{"formula": "W2MoS4Te2", "sg": "Cm", "case": "sheet, 2 layers", "xc": "r2SCAN+D3(BJ)", "remark": "doubtful", "ionization potential [eV]": 3.8}
{"formula": "Mg2Zn2Se3Te", "sg": "Cm, no. 8", "xc": "DFT (LDA)", "effective mass of electrons [m₀]": 0.13}